DFT results

cubic ZnSn3Te4 in Pm-3m, cubic was studied in DFT-PBEsol (remark: doubtful: the cell and its end members may not have kept one structure), where its energy of mixing ΔE_mix (reference states: SnTe and ZnTe, both in space group Fm-3m) equals 38.14 meV atom⁻¹.